Calculated properties

LaAlSi2 (P-3m1) by HSE => density of states within about 0.2 eV of the Fermi level 0.267 states/eV per atom
SrAlB2O6 (R-3, #148), at p = 8 GPa by r2SCAN+rVV10 => density of states within about 0.2 eV of the Fermi level 0.765 states/eV per atom
D022 VAl3 by GGA-PBEsol => density of states within about 0.2 eV of the Fermi level 0.253 states/eV per atom, mean Fermi velocity 2.080 10⁵ m/s
La5Ag4Si (P4/mmm, #123) by r²SCAN => density of states within about 0.2 eV of the Fermi level 0.829 states/eV per atom